Formula & System & Method & Remark & Result \\
\hline
α-cristobalite SiO2 cut along the (101) plane and hydroxylated to 4.9 Q³ Si–OH groups per nm² & etch step (*CH2)2(*O)SiF + H2O(g) → (*CH2)2SiF(OH) + *OH (H2O breaking the Si-O back bond; CH2 in place of two of the site's O neighbours), cell area 1.63 nm² & HSE06-D3(BJ)//r2SCAN+rVV10 with a CCSD(T) cluster correction & r2SCAN+rVV10 missed its lab check on barriers & energy barrier from the adsorbed reactants to the transition state 2.04 eV; relative TS energy (separated reactants = 0) 1.40 eV; backward barrier 0.98 eV \\
bare Ni(100) & etch step SF6(g) → 2 F (each on 2 Ni) + SF4 (on 2 Ni), where the SF4 is held only through its F, with no bond from its S to the surface (SF6 breaking its S-F bond), 0.96 nm² cell & r2SCAN+rVV10 & not checked against measurements & intrinsic activation energy (relative to the adsorbed reactant) 0.28 eV; transition-state energy vs. reactants at infinite separation 0.00 eV; barrier height for the reverse reaction 3.37 eV; overall activation barrier (maximum energy increase from any state to a subsequent one) 0.28 eV \\
hydroxylated rutile SnO2(110), with 4.7 terminal OH and 4.7 bridging OH per nm² & reaction O-In(acac)2* + H2O → O-In(OH)(acac)* + Hacac (co-reactant's ligand exchange; following O-H* + In(acac)3 → O-In(acac)2* + Hacac; the grafted In is bonded to one O and one OH of the surface), 1.29 nm² cell & r2SCAN+rVV10 & this method missed its lab check on barriers; a higher saddle may lie on the way; sensitive to the slab's thickness & activation barrier from the adsorbed state 0.64 eV; saddle-point energy relative to the separated reactants -0.15 eV \\
Ge(100)-(2×1), with one H on each dimer atom & reaction Ge-H* + SiH(NMe2)3 → Ge-NMe2* + SiH2(NMe2)2 (ligand's swap with surface hydrogen), 1.28 nm² cell & rev-vdW-DF2//r2SCAN+rVV10 & not checked against measurements; a lower path may exist & activation barrier from the adsorbed state 1.32 eV; saddle-point energy relative to the separated reactants 0.80 eV; reverse barrier height with respect to the products in their adsorbed state 0.71 eV; max(Ej − Ei) over all states i and later states j of the reaction path, including the desorbed state 1.32 eV \\
AlN(0001) bearing 0.75 F per topmost Al & etch step *AlF2 + *N + HF(g) + H2O(g) → *AlF2-F + *N-H + H2O(g) (HF splitting its H-F bond over AlF2 and N, with H2O as the proton's relay), cell area 1.00 nm² & r2SCAN+rVV10 & not checked against measurements; a barrierless path may exist; a higher saddle may lie on the way; a lower path may exist; the polar slab has an unscreened field; the saddle covers only a later part of the step & energy barrier from the adsorbed reactants to the transition state 2.46 eV; relative TS energy (separated reactants = 0) -1.87 eV \\
Si(100)-(2×1), with one H on each dimer atom & etch step (*Si)2(*SiH)SiH + HCl(g) → (*Si)2SiHCl + *SiH2 (HCl breaking the Si-Si dimer bond; doped with P; P in place of a subsurface Si, two bonds from the site), 1.18 nm² cell & HSE06-D3(BJ)//r2SCAN+rVV10 & r2SCAN+rVV10 missed its lab check on barriers; a state is metallic, and so sensitive to the k-mesh; for very heavy doping, and the dopant's effect is uncertain by about 0.1 eV; its electronic state is in doubt & energy barrier from the adsorbed reactants to the transition state 1.43 eV; overall reaction barrier, taken as the greatest climb from any state to one after it 1.43 eV \\
hydroxylated β-Ga2O3(010) with surface densities of 5.8 nm⁻² terminal OH and 5.8 nm⁻² bridging OH & etch step *Ga + *OH + HF(g) + HF(g) → *Ga-F + HF(g) + H2O(g) (HF turning OH into H2O, with a second HF as the proton's relay), cell area 1.37 nm² & r2SCAN+rVV10 & not checked against measurements; a higher saddle may lie on the way; the saddle covers only a later part of the step & activation energy barrier with the start of the path taken as zero 0.15 eV; relative TS energy (separated reactants = 0) -1.59 eV \\
OH/H-terminated Si0.5Ge0.5(100) (OH on Si and H on Ge in each dimer, alternating sides of the row) & etch step (*Ge)2(*GeH)Si(OH) + HF(g) + HF(g) → (*Ge)(*GeH)SiF(OH) + *GeH + HF(g) (HF breaking the Si-Ge back bond, with a second HF as the proton's relay), 1.22 nm² slab cell, reaction at the Si with starting bonds of 1.66 Å to O and 2.39, 2.39 and 2.46 Å to Ge, of which the 2.39 Å one is cleaved & rev-vdW-DF2//r2SCAN+rVV10 & r2SCAN+rVV10 missed its lab check on barriers; one random arrangement of the alloy & energy barrier from the adsorbed reactants to the transition state 1.37 eV; relative TS energy (separated reactants = 0) 0.03 eV; energy barrier for the back reaction from the adsorbed product complex 0.92 eV \\
GaN(0001), with OH on three in four of the top Ga atoms and H2O on the rest & reaction O-H* + TiCl4 → O-TiCl3* + HCl (first ligand exchange), 1.05 nm² cell & rev-vdW-DF2//r2SCAN+rVV10 & r2SCAN+rVV10 missed its lab check on barriers; a higher saddle may lie on the way; other bonds change too; the polar slab has an unscreened field; the saddle may be that of another motion & activation barrier from the adsorbed state 1.34 eV; saddle-point energy relative to the separated reactants 0.08 eV; activation energy of the reverse reaction starting from an intermediate 1.45 eV; max(Ej − Ei) over all states i and later states j of the reaction path, including the desorbed state 1.34 eV \\
(0001) surface of β-Si3N4 covered with NH2 (6.0 nm⁻²) and NH (6.0 nm⁻²) & reaction N-GaEt2* + NH3 + NH3 → N-GaEt(NH2)* + C2H6 + NH3 (co-reactant's ligand exchange; following N-H* + GaEt3 → N-GaEt2* + C2H6; the grafted Ga is bonded to one N and one NH2 of the surface), cell area 1.50 nm² & rev-vdW-DF2//r2SCAN+rVV10 & r2SCAN+rVV10 missed its lab check on barriers & Ea (from the adsorbed state) 1.58 eV; relative energy of the TS (separated reactants = 0) 0.81 eV; back-reaction barrier from the surface-bound products 1.72 eV \\
clean w-ZnO(10-10) & ligand transfer O* + TaF5 → O-TaF4* + F*, which hands F to a top Zn atom (originally bonded to 3 O), 1.34 nm² supercell & RPBE//r2SCAN+rVV10 & not checked against measurements; a higher saddle may lie on the way; the saddle may be that of another motion & intrinsic activation energy (relative to the adsorbed reactant) 0.66 eV; transition-state energy vs. reactants at infinite separation -0.53 eV; barrier height for the reverse reaction 0.00 eV \\
clean InAs(110) & reaction Sb (adatom) + As (top layer) → Sb (top layer) + As (adatom) (an adatom's exchange into the top layer), 1.57 nm² cell & rev-vdW-DF2//r2SCAN+rVV10 & not checked against measurements & forward reaction barrier, Ea,fwd 0.69 eV; activation energy of the reverse reaction starting from an intermediate 0.48 eV \\
bare Cu(111) & reaction SiHMe3 → SiMe3* + H* (dissociative adsorption), 0.88 nm² cell & rev-vdW-DF2//r2SCAN+rVV10 & r2SCAN+rVV10 missed its lab check on barriers & activation barrier from the adsorbed state 0.27 eV; saddle-point energy relative to the separated reactants -0.24 eV; reverse activation barrier Ea(rev) 0.44 eV; effective energy barrier (largest climb from any state to any later state on the path) 0.27 eV \\
bare Ag(111) surface & reaction H2 → H* + H* (dissociative adsorption), 1.15 nm² supercell & RPBE//r2SCAN+rVV10 & r2SCAN+rVV10 missed its lab check on barriers & activation barrier from the adsorbed state 1.43 eV; saddle-point energy relative to the separated reactants 1.48 eV; reverse activation barrier Ea(rev) 0.50 eV; effective energy barrier (largest climb from any state to any later state on the path) 1.48 eV \\
clean InP(111)A-(2×2) surface & reaction AsH2C(CH3)3(g) → AsHC(CH3)3* + H* (dissociative adsorption; AsHC(CH3)3 goes to the In atom and H to the P atom) at two bonded surface atoms (bare In and bare P), 1.80 nm² supercell & r2SCAN+rVV10 & this method missed its lab check on barriers & activation barrier from the adsorbed state 0.91 eV; saddle-point energy relative to the separated reactants 0.19 eV; reverse activation barrier Ea(rev) 1.15 eV \\
unpassivated GaAs(110) surface & etch step CH3Cl(g) → CH3 (on 1 As) + Cl (on 1 Ga) (CH3Cl breaking its C-Cl bond), cell area 1.35 nm² & HSE06-D3(BJ)//r2SCAN+rVV10 & not checked against measurements & energy barrier from the adsorbed reactants to the transition state 0.73 eV; relative TS energy (separated reactants = 0) 0.16 eV; backward barrier 1.73 eV; overall reaction barrier, taken as the greatest climb from any state to one after it 0.73 eV \\